Calculated properties

Task: estimate the PBE0-D3(BJ)/SMD//B3LYP-D4 result for OH⁻ attack on a Si(NH2)3-NHSi(CH3)3 cluster representing SiCN with Si–N bond rupture in aqueous medium (associative attack at 1 molar etchant, with 3 more water molecules included explicitly) (remark: this method missed its lab check; the change with temperature is unreliable; ωB97M-V's Si-N barriers are far below those from measured etch rates).
Answer: decadic logarithm of the Eyring–Polanyi rate per bond in s⁻¹ at 80 °C with etchant at 1 mol dm⁻³ -0.2

Q: What does r2SCAN+rVV10 give for a ferroelectric Pca2_1 ZrO2(001) film sandwiched between W(110) electrodes under short-circuit conditions (8 cation planes thick, bcc W strained to fit the film, abrupt single-domain model, polarization counted from cubic fluorite, planes counted from the interface that the polarization points away from) (remark: not checked against measurements)?
A: The local density of states at the Fermi energy in cation plane 7 is 0.0079 per eV per cation and the local density of states at the Fermi energy in cation plane 8 is 0.19 per eV per cation.

Task: estimate the DFT (LDA) result for scandium- and fluorine-doped tetragonal HfO2 (space group P42/nmc) with Sc on 3.12% of the cation sites and F on 1.56% of the anion sites (no applied stress, one SQS realization with cell contents Hf31ScO63F) (remark: the same calculation in r2SCAN+rVV10 missed its lab check; linear only in small fields; functionals disagree widely).
Answer: ε_r^S (static, mean) 60.2, smallest principal value of ε_r^S (static) 18.3, intermediate principal clamped static permittivity ε^S 74.8 and largest principal static dielectric constant at fixed strain 87.6

Task: estimate the scalar-relativistic CCSD(T) result for the Br + Cs system (two neutral atoms in free space) (lowest state found, impact parameter b = 0, vs. E_cm) (remark: not checked against measurements).
Answer: r_min(E = 1 eV) 2.189 Å, r_min(E = 3 eV) 2.092 Å, r_min(E = 10 eV) 1.878 Å, r_min(E = 30 eV) 1.587 Å, r_min(E = 100 eV) 1.247 Å and r_min(E = 300 eV) 0.951 Å

Task: estimate the ωB97X-D3(BJ) result for gaseous LaI2(OH) (name: hydroxodiiodolanthanum).
Answer: La(center)–I(ligand) distance 2.939 Å, R_La–O 2.134 Å, ∠I–La–I 121 ° and angle I-La-O 118 °

Q: What does r2SCAN+rVV10 give for the etch step (*O)3Si(SH) + H2O(g) → (*O)3Si(OH) + H2S(g) (H2O replacing SH) on α-cristobalite SiO2(101) with 4.9 single silanols per nm² (1.63 nm² cell)?
A: The ΔE_ZPE, adsorbed reactant to TS is -0.07 eV, the ΔZPE (separated reactants → TS) is 0.03 eV, the vibrational zero-point correction to ΔE_ads of the unreacted molecule is 0.1 eV and the zero-point vibrational energy (ZPVE) correction to the reaction energy, with reactants and products at infinite separation is -0.04 eV.

Q: What does r2SCAN+rVV10 give for the reaction O-H* + Hf(MeCp)2Me2 → O-Hf(MeCp)Me2* + MeCpH (Hf(MeCp)2Me2 = dimethylbis(methylcyclopentadienyl)hafnium) on OH- and NH-terminated β-Si3N4(0001) (6.0 OH/nm², 6.0 NH/nm²) (surface cell area 1.50 nm²) (remark: not checked against measurements; the slab has a lower form)?
A: The reaction energy to the adsorbed products, relative to the separated reactants is -0.84 eV, the reaction energy including product desorption, relative to the separated reactants is -0.35 eV and the E_des of the gaseous product is 0.50 eV.

Task: estimate the DFT-r2SCAN result for Cl at the Σ5 (210)[001] symmetric tilt grain boundary in fcc Rh (1.24 solute atoms per nm²) (remark: this method missed its lab check).
Answer: impurity segregation energy at its preferred segregation site, relative to its preferred site in bulk rhodium (negative if bound) -1.57 eV

Task: estimate the B3LYP-D4/C-PCM result for the second transition state in the aqueous cleavage of the Si-Si bond of SiH2-SiH2 in the ring SiH2(SiH2)5 (a cluster model of amorphous silicon) by water (3 further explicit waters, in pure water, associative path; at this point: Si-Si breaks).
Answer: d(Si–Si) for the bond to the leaving group 2.749 Å and modulus of the imaginary frequency ω_i 96 1/cm

Q: What does a mean-field microkinetic model on rev-vdW-DF2 (worse than guessing on published processes) give for thermal ALD of NiSi2 on Si-terminated NiSi2(111) using Ni(acac)2 followed by SiCl4 and then H2 (doses: 10 Pa for 2 s then 100 Pa for 10 s then 100 Pa for 10 s, with 5 s purges, acac: acetylacetonate) (remark: this model missed its lab check; the model has no sink for the precursor's carbon, so any that stays limits growth; some by-products' volatility is assumed; saturation is unsure, as dense layers rebuild the surface; no growth of NiSi2, with solid SiO2 favoured; that may be false, as this functional puts deposition too far uphill; not yet steady)?
A: The net number of Ni atoms deposited per unit area per cycle at 100 °C is 0.0061 atoms/nm², the net number of Si atoms deposited per unit area per cycle at 100 °C is 0.00 atoms/nm², the net number of Ni atoms deposited per unit area per cycle at 300 °C is 0.00 atoms/nm² and the net number of Si atoms deposited per unit area per cycle at 300 °C is 0.018 atoms/nm².

Q: What does rev-vdW-DF2 give for the band of the antisymmetric Si-Cl stretch of Cl bonded to Si (one mode per cell) at the reacting site after the step SiH2Cl2(g) → SiHCl2* + H* (at the two atoms of one dimer (bare Si and bare Si)) on clean Si0.5Ge0.5(001)-2×1 (2.5 nm² surface cell) (remark: the product may have lower forms)?
A: The ⟨d⟩ of the stretching bonds is 2.075 Å.

Task: estimate the rev-vdW-DF2//r2SCAN+rVV10 result for the reaction In* + 3 HCl(g) + CH3CN(g) → In vacancy holding 3 H + InCl3(CH3CN)(g) at a top In atom (originally bonded to 5 O) on clean In2O3(111) slab with the bixbyite structure (1.78 nm² supercell) (remark: not checked against measurements; the last uptake includes an O atom's return to its site).
Answer: overall ΔE per removed atom -2.09 eV

Q: What does DFT-r2SCAN give for C trapped at a vacancy in Ta in Im-3m (C next to 6 Ta, including the vacancy's formation, C taken from CH4 with release of H2) (remark: not checked against measurements)?
A: The solution energy E_sol excluding zero-point energy is 2.73 eV and the zero-point-corrected energy of solution ΔE_sol is 2.18 eV.

Q: What does transition-state theory on PBE0-D3(BJ) give for the gas-phase reaction MoO2(iPr-amd)2 + NH3 → MoO2(NH2)(iPr-amd) + HiPr-amd (iPr-amd: N,N'-diisopropylacetamidinato) (remark: not checked against measurements; the barrier from the reactants' complex may be much higher)?
A: The base-10 logarithm of the per-molecule reaction rate in s⁻¹ at 200 °C and p(co-reactant) = 100 Pa is -5.3, the base-10 logarithm of the per-molecule reaction rate in s⁻¹ at 300 °C and p(co-reactant) = 100 Pa is -4.1 and the base-10 logarithm of the per-molecule reaction rate in s⁻¹ at 400 °C and p(co-reactant) = 100 Pa is -3.2.

Q: What does r2SCAN+rVV10//rev-vdW-DF2 give for SiClN(CH3)2(a) → SiN(CH3)2(a) + Cl(a) on the Si-terminated (111) face of TiSi2, Strukturbericht C54 (remark: not checked against measurements)?
A: The Δ_rE for separately adsorbed species is 0.40 eV.

Q: What does r2SCAN-D4/SMD//B3LYP-D4 give for the aqueous reaction CH3COOH + Si(OH)3(OAl(OH)2(H2O)) → Al(OH)2(OC(O)(CH3))(H2O) + Si(OH)4 (1 mol dm⁻³ in pure water, undissociated forms, no explicit solvent) (remark: checked against only a few measurements)?
A: The Δ_rG(25 °C) is 4.8 kJ mol⁻¹.